{"formula": "LaRh2Si2N(1 0 1)", "sg": "#139", "case": "terminated by half a layer of La over Rh", "xc": "DFT-r2SCAN", "outward relaxation of surface La atoms relative to the slab center [Å]": -0.41}
{"formula": "Ti5CuSb3(10-10)", "sg": "#193", "case": "terminated by Sb over Ti", "xc": "DFT-r2SCAN", "outward relaxation of surface Sb atoms relative to the slab center [Å]": 0.15}